Calculated properties

Formula, Symmetry, Functional, Remark, Energy of mixing from EuAu5 and EuAg5 in the P6/mmm structure [meV/atom]
orthorhombic Ag4 Au1 Eu1, Cmmm, DFT-PBE, doubtful: it includes the strain energy of another functional's geometry, -14.13